Crystal	Space group	Method	Remark	High-frequency dielectric constant ε_∞
dibismuth trimolybdenum dodecaoxide (Bi2Mo3O12)	P21/c	r2SCAN+D3	D3 may have made this false	5.17
Zn2Te3O8	C2/c	r2SCAN0	-	3.63